First-principles data

spinel CuAl₅S₈ / the study of doping limits (r2SCAN, against HSE06's band edges) / n-type doping limit below the CBM 0.51 eV / p-type doping limit relative to the valence band maximum 0.39 eV / higher of the two doping limits, each measured into the gap from its band edge 0.51 eV
Ag2CdGeS4 (space group Pc) / HSE06 hybrid DFT / net spin moment 0.00 Bohr magnetons per atom
CdGaSbS (space group Pmn21) / r2SCAN+rVV10 / K_0 58 GPa
Li2SiO3 (space group Cmc21), (100) surface / r2SCAN meta-GGA / semilocal EA 0.15 eV / semi-local DFT ionization potential (IP) 6.21 eV
monoclinic BaSn(AsO₄)₂ (space group C2/m) / r2SCAN meta-GGA / shear modulus of elasticity 36 GPa / Young's modulus (Y) 89 GPa
W2Mo3Si3 (space group Ibam) / r2SCAN meta-GGA (remark: 26% if the elements aren't told apart) / fraction of the Wulff shape covered by the predominant {hkl} family 15 %
tetragonal Y₃Sb (space group P4₂/n) / r2SCAN meta-GGA / E_f -0.72 eV per atom
tetragonal AgGa₅Te₈ (space group P4̄2m) / r2SCAN+rVV10 / theoretical smallest direct band-gap energy E_g,dir 0.66 eV
tetragonal Fe₇Al (space group I4/mmm) / r2SCAN+rVV10 / average energy of a set of vacancies 2.03 eV
monoclinic Pd₄AuB (space group C2/c) / r2SCAN meta-GGA / shear modulus of elasticity 47 GPa / Young's modulus (Y) 130 GPa
monoclinic ZrTa₃N₆ (space group P2₁/m) / r2SCAN meta-GGA / K_0 324 GPa
triclinic ordered HfGe₀.₁₂₅Si₀.₈₇₅ (space group P1̄) / r2SCAN meta-GGA / density ρ 10.32 g/cm^3 / formation energy with respect to competing phases 3 meV per atom / cohesive energy (E_coh) 6.30 eV per atom / DOS at the Fermi level 0.19 per eV per atom
rhombohedral Bi₃ScO₆ (space group R3̄) / r2SCAN meta-GGA / shear modulus of elasticity 44 GPa / Young's modulus (Y) 113 GPa
orthorhombic Os₅Pt (space group Cmmm) / r2SCAN meta-GGA / average energy of a set of vacancies 1.79 eV
tetragonal ZnIn₂GeN₄ (space group I4̄2m) / r2SCANh / average volume per atom 13.3 Å^3/atom
Sc3Bi2Te (space group Cmcm) / r2SCAN+rVV10 / net spin moment 0.00 Bohr magnetons per atom